Calculated properties

[r2SCAN] Ir₂Zn₃Sn₅ (P2₁): total magnetic moment per atom = 0.00 μB per atom
[r2SCAN] Hf5Nb3 (P3m1): mean atomic volume = 20.6 Å^3/atom
[r²SCAN+D4] Zr₂TeBr₂ (P6₃/mmc): K0 = 37 GPa
[r2SCAN] CsNi₃S₄ (P6/mmm): D_calc = 3.87 g/cc